{"compound": "ZrO₂:Ce (Pca2₁, Ce on 25% of cation sites)", "system": "zero external stress, single Zr₂₄Ce₈O₆₄ SQS cell, lowest-lying free (unconstrained) switching path found, 32-f.u. cell", "method": "r2SCAN+rVV10", "remark": "not checked against measurements; the polar phase is strongly distorted; its saddle is one of uniform reversal", "transition-state energy for polarization switching, relative to the initial polar state [meV per formula unit]": 1.5}
{"compound": "La-doped wurtzite Al₀.₈₃Sc₀.₁₇N with La on 12.5% of cation sites", "system": "zero external stress, single Al₃₄Sc₈La₆N₄₈ SQS cell, lowest-lying free (unconstrained) switching path found, 48-f.u. cell", "method": "r2SCAN meta-GGA", "remark": "not checked against measurements", "transition-state energy for polarization switching, relative to the initial polar state [meV per formula unit]": 21.2}